(110)-oriented silicon with hydrogen surface termination outside the reaction site, band of the umbrella of SiH3 bonded to Si (one mode per cell) at the reacting site before the step Si2H5* → SiH* + SiH4(g) (at two bonded surface atoms (Si-Si2H5 and Si-H)), simulation cell of 1.3 nm² / PBEsol / harmonic wavenumber 813 cm-1
alpha-Al₂O₃, (Oᵢ + Oᵢ) complex, charge 0, C2 symmetry, local vibrational mode: the 2nd highest of 4 found about its light atoms, shared by the defect's O and O / r²SCAN (remark: its lab check passed, but had no case like this; the structure may be metastable in r2SCAN) / harmonic wavenumber 1267 cm-1 / harmonic wavenumber (¹⁸O in place of ¹⁶O at both of the defect's O) 1232 cm-1